First-principles data

When Zr₃Si₃N₈ in R3 is calculated with DFT (PBEsol), the lattice constant a is 9.186 Å and the lattice constant c is 6.701 Å. When Ga₅P₂As₃ in R3m is calculated with MACE-MPA-0 (machine-learned potential), the formation energy is -0.4 eV per atom. In experiments on bulk ZnS (2H, P63mc), the band gap is 3.91 eV (2 K, gap at Gamma). When the (10-10) facet of hexagonal ZnS (thickness t = 9.8 Å) is calculated with HSE06@PBE, the computed band gap is 3.5 eV. When MgGeSi₂N₄ in I-4 is calculated with PET-OMat-S (machine-learned potential), the highest zone-centre vibration of the computed cell is 869.7 cm⁻¹. We ran HSE06@PBE on SrBaO₂ in C2/m (-3.6% biaxial strain in the (11-20) plane ({110} of the parent cubic lattice)) and found that its computed widest gap near the Fermi level is 3.821 eV and its computed gap between filled and empty levels is 3.821 eV. Experimentally, RhFe (Pm-3m) has an ordered moment of 3.1 μB (ordered, for Fe, ferromagnetic phase, approximate). When B2 RhFe is calculated with DFT (PBEsol), the spin polarisation near the Fermi level is -52.34 %, the largest spin moment on one atom is 3.129 μB, the Drude plasma energy (mean over directions) is 5.919 eV and the resistivity times mean free path, ρλ (mean over directions) is 7.405 10⁻¹⁶ Ω m². When the (010) facet of orthorhombic MgGeN₂ in Pna2₁ (thickness t = 6.6 Å) is calculated with PBE0@PBE, the ionization energy is 6.7 eV. We ran DFT (PBEsol) on the (010) facet of MoW₂Nb in Imm2 (thickness t = 9.1 Å) (remark: doubtful: it includes the strain energy of another functional's geometry) and found that its surface energy is 3.2 J/m². When the (10-10) surface of TiVC2 in R-3m (3.5 Å film) is calculated with DFT (PBE), the surface energy is 2.8 J/m². We ran MACE-MPA-0 (machine-learned potential) on neutral Va(Te) in Ba₂OTe in C2/m (biaxially strained by +0.75% in the (11-20) plane (ordered-cell indices), supercell of 36 atoms, chemical potentials of the pure elements) and found that its formation energy is 2.2 eV. We ran r2SCAN meta-GGA on As(O) (site 3 of 6) in NbTa₃O₁₀ in Amm2 (1/20 substitution) and found that its net spin moment of the cell is 1 μB and its largest spin moment on one atom is 0.388 μB. We ran DFT (PBE) on B31 RhGe and found that its density of states within about 0.2 eV of the Fermi level is 0.468 states/eV per atom. When GaInSSe in R3m is calculated with r2SCAN+D4 (remark: doubtful: it includes the strain energy of another functional's geometry), the formation energy is -0.7 eV per atom. We ran DFT (PBEsol) on V₃TiO₈ in C2/m and found that its mean distance from V to its 6 nearest neighbours is 1.911 Å. When TaNbO5 in Pmc21 is calculated with MACE-MPA-0 (machine-learned potential) (remark: doubtful: it relaxed to a cell whose proportions differ from the given one's by over 8%), the bulk modulus is 36 GPa. We ran AM05 on Hg₄Cd₄SSeTe₆ in Pmm2 (remark: doubtful: it includes the strain energy of another functional's geometry) and found that its formation energy is -0.3 eV per atom.